mBEEF predicts that Hf₄TiMoSi₄ [P4/m] has a formation energy of -0.75 eV/atom.

HSE predicts that HfZrTiNi4P4 [Pm] (remark: doubtful: it includes the strain energy of another functional's geometry) has a formation energy of -1.08 eV/atom.

MACE-MPA-0 (machine-learned potential) predicts that TlCrVI₆ [P312] has a formation energy of -0.65 eV/atom.

r²SCAN predicts that In4AlP3SbAs [Cm] has a formation energy of -0.37 eV/atom.

SevenNet-0 (machine-learned potential) predicts that Ni₂AuSn₄ [R-3m] has a formation energy of -0.24 eV/atom.

r²SCAN gives LaPtGe₃ [I4mm] a formation energy of -0.80 eV/atom.

PET-MAD-S 1.6 (machine-learned potential) predicts that Al3GaS2Se4 [P1] has a formation energy of -1.01 eV/atom.

r²SCAN+rVV10 gives V6CrOs4Ru [Imm2] a formation energy of -0.32 eV/atom.